MnFe<sub>2</sub>Pd<sub>4</sub>Ni<sub>5</sub> intermetallic in #25 by PBE → net magnetization 1.20 Bohr magnetons per atom
Pt3Fe2Ni5 in P4/mmm by PBE → net magnetization 0.94 Bohr magnetons per atom
vanadium oxide VO<sub>2</sub> in #87 by LAK → net magnetization 0.33 Bohr magnetons per atom
lanthanum chromium carbide La<sub>2</sub>CrC<sub>4</sub> in #72 by PBE → net magnetization 0.00 Bohr magnetons per atom
yttrium chromium oxide YCrO<sub>3</sub> in #167, -0.5% isotropic strain within the (0001) plane by r²SCAN → net magnetization 0.00 Bohr magnetons per atom
iron bismuth tin oxide FeBi<sub>2</sub>SnO<sub>6</sub> in #8 by PBE (remark: not the ground state) → net magnetization 0.40 Bohr magnetons per atom
copper fluoride CuF<sub>2</sub> in #61, -1% [100] uniaxial strain by LDA+U → net magnetization 0.00 Bohr magnetons per atom
lanthanum iron aluminum oxide La<sub>2</sub>FeAlO<sub>6</sub> in #225 by PBE+U → net magnetization 0.50 Bohr magnetons per atom
BaMn<sub>2</sub>Sb<sub>2</sub>O<sub>7</sub> in #5 by PBE+U → net magnetization 0.67 Bohr magnetons per atom
Mn6BiO8 in Fm-3m by r²SCAN → net magnetization 1.80 Bohr magnetons per atom
lanthanum ruthenium iron silicide La<sub>2</sub>Ru<sub>3</sub>Fe<sub>3</sub>Si<sub>4</sub> in #10, -1% [010] uniaxial strain by PBEsol → net magnetization 0.32 Bohr magnetons per atom
Lu3Sb3V2O14 in C2 by r²SCAN → net magnetization 0.00 Bohr magnetons per atom
cubic SrVO<sub>3</sub> by LDA (remark: doubtful) → net magnetization 0.05 Bohr magnetons per atom
lead titanium hafnium oxide PbTi<sub>2</sub>HfO<sub>6</sub> in #155 by PBE → net magnetization 0.17 Bohr magnetons per atom
Cu2Mn2AsSb in P4mm by PBEsol (remark: not the ground state) → net magnetization 1.19 Bohr magnetons per atom
V<sub>2</sub>Se<sub>3</sub>Te, 2D form, under an in-plane biaxial strain of +1.2% by PBEsol → net magnetization 0.33 Bohr magnetons per atom